compound & space group & case & theory & remark & result & experimental value \\
\hline
Y$_{2}$O$_{3}$ & R$\bar{3}$c, no. 167 & - & RPBE & - & m$_{e}$* 0.50 m₀ & - \\
ordered TaSe$_{1.75}$S$_{0.25}$ & Cm, no. 8 & - & PBE+D3(BJ) & - & D$_{calc}$ 8.553 g cm⁻³; mean nearest-neighbour distance 2.560 Å; a 25.92 Å; cell length b 3.406 Å; c 5.911 Å; β (conventional cell) 103.2 degrees & - \\
SnGeSi$_{2}$O$_{8}$ & Cmm2, no. 35 & biaxially strained by +1.6% in the (100) plane & DFT (PBEsol) & - & a 6.101 Å; cell length b 6.376 Å; c 5.866 Å; D$_{calc}$ 5.465 g cm⁻³; mean nearest-neighbour distance 1.831 Å; minimum first-shell distance around Sn 2.030 Å & - \\
CsMgBi & P4/nmm, no. 129 & - & revTPSS & - & m$_{e}$* 0.09 m₀ & - \\
CdHgZnS$_{3}$ & P3m1, no. 156 & [1$\bar{1}$00], [11$\bar{2}$0] shear strain component = +4.5% & HSE06@PBE & - & calculated minimum direct band gap 1.432 eV & - \\
Pt$_{6}$Si$_{2}$Ge & P$\bar{6}$, no. 174 & - & PET-OMat-S (machine-learned potential) & - & volume per atom 15.2 Å³ per atom & - \\
TiAu2 & I4/mmm & - & DFT (PBEsol) & - & D$_{calc}$ 14.89 g cm⁻³; mean nearest-neighbour distance 2.788 Å; a 3.413 Å; c 8.457 Å; mean distance between the titanium site and the 10 closest atoms 2.797 Å & a = 3.419, c = 8.514 Å (C11b) \\
Cd4HgSe2Te3 & Imm2 & - & DFT (PBEsol) & doubtful: the gap is so narrow that the bands may be crossed or inverted & calculated band gap 0.10 eV & - \\
Na$_{9}$Ga$_{4}$ & Cmcm, no. 63 & - & DFT (r2SCAN) & - & D$_{calc}$ 2.401 g cm⁻³; mean nearest-neighbour distance 2.891 Å; a 5.339 Å; cell length b 9.252 Å; c 27.20 Å; average distance from the Ga site to its first coordination shell 3.060 Å & - \\
Ni$_{2}$WSn & Fm$\bar{3}$m, no. 225 & constrained to the Ni$_{2}$MnSn lattice & revPBE & - & net spin moment 0.00 μ_B/atom & - \\
Pt$_{2}$Ge & P6$_{3}$/mmc, no. 194 & - & DFT (PBE) & - & D$_{calc}$ 16.01 g cm⁻³; mean nearest-neighbour distance 2.594 Å; a 4.235 Å; c 6.179 Å; average distance from the Pt site to its first coordination shell 2.870 Å & - \\
Ti$_{2}$TaMoSe$_{8}$ & Pmm2, no. 25 & - & r²SCAN+rVV10 & - & electronic density of states near the Fermi level (within about 0.4 eV) 0.450 states/eV per atom & - \\
Y$_{2}$ScAlO$_{6}$ & P$\bar{6}$m2, no. 187 & - & MS2 & - & E$_{f}$ -3.49 eV per atom & - \\
omega-Ta & P6/mmm & - & SCAN & - & calculated band gap 0.00 eV & Ta (Im-3m): band gap = 0 eV (a metal, no gap) \\
Zn$_{2}$Sc$_{3}$AlO$_{8}$ & R$\bar{3}$m, no. 166 & biaxially strained by +1% in the (0001) plane & DFT (LDA) & - & calculated minimum direct band gap 3.035 eV & - \\
Hf5CAs4 & R-3m & - & SCAN & - & electronic density of states near the Fermi level (within about 0.2 eV) 0.358 states/eV per atom & - \\
InGa$_{5}$P$_{5}$As & P3m1, no. 156 & uniaxial [0001] strain of +2% & DFT (PBE) & - & a 3.960 Å; c 19.90 Å; D$_{calc}$ 4.260 g cm⁻³; mean nearest-neighbour distance 2.425 Å; minimum first-shell distance around Ga 2.397 Å; d$_{max}$ from Ga to its first coordination shell 2.513 Å & - \\
MnCoNi$_{2}$ & Pmmm, no. 47 & -2.4% biaxial strain in (001), no Poisson relaxation & DFT (PBE) & not the ground state & electronic density of states near the Fermi level (within about 0.2 eV) 1.079 states/eV per atom; average band velocity magnitude at E$_{F}$ 2.337 10⁵ m/s; spin polarization near the Fermi level -5.22 %; max. atomic spin moment m$_{s}$ 2.895 μ_B; total energy per atom referenced to zero strain 16.35 meV per atom; half-trace of the in-plane stress tensor (compression negative) -9.723 GPa & - \\
ordered Ba$_{0.5}$Sr$_{0.5}$HfO$_3$ & P4/mmm & - & DFT (r2SCAN) & - & calculated band gap 4.24 eV & - \\
Pb$_{4}$GeSeTe$_{4}$ & R3m, no. 160 & biaxially strained by +0.8% in the (0001) plane & DFT (PBEsol) & doubtful & m$_{h}$* (harmonic average over directions) 0.101 m₀ & - \\
CoCu$_{3}$ & Cmmm, no. 65 & +3% axial strain along [100] at fixed cross-section & DFT (PBEsol) & - & electronic density of states near the Fermi level (within about 0.2 eV) 0.707 states/eV per atom; average band velocity magnitude at E$_{F}$ 3.347 10⁵ m/s; spin polarization near the Fermi level -51.49 %; max. atomic spin moment m$_{s}$ 1.390 μ_B; total energy per atom referenced to zero strain 7.007 meV per atom; uniaxial stress (+ tensile, − compressive) 7.665 GPa & - \\
SnSi$_{5}$Ge$_{6}$ & C2, no. 5 & uniaxial [010] strain of +2% & AM05 & - & volume per atom 22.8 Å³ per atom & - \\
Sn$_{6}$C & P$\bar{3}$1c, no. 163 & constrained to the Sn$_{6}$O lattice & DFT (PBEsol) & doubtful & electronic density of states near the Fermi level (within about 0.4 eV) 0.499 states/eV per atom & - \\
1T-PtSe$_{2}$ & - & - & optB88-vdW & - & lowest q = 0 optical phonon frequency ν$_{opt}$ (minus sign if imaginary) 159.8 1/cm & - \\